Calculated properties

Formula; Space group; Functional; Remark; Effective mass of electrons [m_e]
ordered CoPSe₀.₅S₀.₅; P2₁, no. 4; PBEsol; doubtful: two programs disagree under PBEsol; 1.65
MgZnPoTe; Cc, no. 9; r2SCAN; -; 0.11